## triclinic LiSeO4 in P-1, #2
MACE-MPA-0+D3(BJ) (machine-learned potential) results
modulus of rigidity (Hill average): 20.99 GPa
VRH Young's modulus: 53.71 GPa
ν_VRH: 0.279
polycrystalline P-wave velocity: 4.581 km/s
aggregate shear-wave velocity VS: 2.535 km/s
ΘD (elastic): 360.4 K

## monoclinic CaNi5Se6 in C2/m, #12
PET-OMat-S (machine-learned potential) results
modulus of rigidity (Hill average): 23.99 GPa
VRH Young's modulus: 64.75 GPa
ν_VRH: 0.349
polycrystalline P-wave velocity: 4.024 km/s
aggregate shear-wave velocity VS: 1.937 km/s
ΘD (elastic): 249.8 K

## TiMnAu4Zn2 in P4/mmm
PET-OMat-S (machine-learned potential) results
modulus of rigidity (Hill average): 19.10 GPa
VRH Young's modulus: 54.35 GPa
c11: 181.7 GPa
c12: 57.13 GPa
c13: 112.5 GPa
c33: 131.3 GPa

## Ir2CoNiSi2 in P3m1
PET-OMat-S (machine-learned potential) results
modulus of rigidity (Hill average): 48.44 GPa
VRH Young's modulus: 136.1 GPa
c11: 324.9 GPa
c12: 271.2 GPa
c13: 165.8 GPa
c33: 313.7 GPa

## monoclinic Al3SiCP2N in Cm, #8
MACE-MPA-0 (machine-learned potential) results
modulus of rigidity (Hill average): 51.35 GPa
VRH Young's modulus: 133.5 GPa
highest phonon frequency at q = 0 for the cell used in the calculation: 587.4 1/cm
energy measured from that of the Pm ordering with an unlike-pair fraction of 62%: 129.6 meV per atom
ν_VRH: 0.300
empirical-model Hv: 7.754 GPa

## monoclinic TaNb3Pd2Si4 in Cm, #8
PET-OMat-S (machine-learned potential) results
modulus of rigidity (Hill average): 90.36 GPa
VRH Young's modulus: 234.1 GPa
ν_VRH: 0.295
polycrystalline P-wave velocity: 6.082 km/s
aggregate shear-wave velocity VS: 3.277 km/s
ΘD (elastic): 436.9 K

## AgYTe2 in I-42d
PET-OMat-S (machine-learned potential) results
modulus of rigidity (Hill average): 4.51 GPa
VRH Young's modulus: 12.95 GPa
c11: 36.64 GPa
c12: 30.01 GPa
c13: 32.60 GPa
c33: 41.95 GPa

## rhombohedral Sb2S2Se in R-3m, #166
PET-OMat-S+D3(BJ) (machine-learned potential) results
modulus of rigidity (Hill average): 18.55 GPa
VRH Young's modulus: 48.26 GPa
c11: 83.08 GPa
c12: 33.96 GPa
c13: 26.39 GPa
c33: 44.99 GPa

## monoclinic BaSr4O5 in C2/m, #12
PET-MAD-S 1.6 (machine-learned potential) results
modulus of rigidity (Hill average): 54.24 GPa
VRH Young's modulus: 134.7 GPa
ν_VRH: 0.242
polycrystalline P-wave velocity: 5.514 km/s
aggregate shear-wave velocity VS: 3.217 km/s
ΘD (elastic): 405.4 K

## monoclinic Ca3Hg2As4 in C2/m, #12
PET-OMat-S (machine-learned potential) results
modulus of rigidity (Hill average): 20.38 GPa
VRH Young's modulus: 52.93 GPa
ν_VRH: 0.298
polycrystalline P-wave velocity: 3.393 km/s
aggregate shear-wave velocity VS: 1.818 km/s
ΘD (elastic): 207.9 K

## CaSn3 in Pm-3m
MACE-MPA-0 (machine-learned potential) results
modulus of rigidity (Hill average): 17.77 GPa
VRH Young's modulus: 46.73 GPa
c11: 58.91 GPa
c12: 33.57 GPa
c44: 22.30 GPa
ν_VRH: 0.315

## trigonal LaLuCu2O4 in P-3m1, #164
SevenNet-l3i5 (machine-learned potential) results
modulus of rigidity (Hill average): 26.42 GPa
VRH Young's modulus: 73.18 GPa
c11: 140.4 GPa
c12: 61.96 GPa
c13: 86.22 GPa
c33: 259.2 GPa

## hexagonal Sc3AuGa3Ge2 in P-62m, #189
MACE-MPA-0 (machine-learned potential) results
modulus of rigidity (Hill average): 33.91 GPa
VRH Young's modulus: 91.17 GPa
c11: 126.5 GPa
c12: 85.66 GPa
c13: 73.04 GPa
c33: 164.7 GPa

## trigonal Mn2Co3Si in P-3m1, #164
MACE-MPA-0 (machine-learned potential) results
modulus of rigidity (Hill average): 106.3 GPa
VRH Young's modulus: 267.5 GPa
c11: 370.1 GPa
c12: 121.0 GPa
c13: 78.13 GPa
c33: 368.0 GPa

## monoclinic Ag4IrCu3 in C2/m, #12
SevenNet-0 (machine-learned potential) results
modulus of rigidity (Hill average): 31.38 GPa
VRH Young's modulus: 86.43 GPa
ν_VRH: 0.377
polycrystalline P-wave velocity: 3.823 km/s
aggregate shear-wave velocity VS: 1.697 km/s
ΘD (elastic): 228.6 K

## rhombohedral Sc3Ti5C8 in R-3m, #166
PET-OMat-S (machine-learned potential) results
modulus of rigidity (Hill average): 118.6 GPa
VRH Young's modulus: 297.5 GPa
c11: 353.0 GPa
c12: 125.9 GPa
c13: 126.7 GPa
c33: 351.3 GPa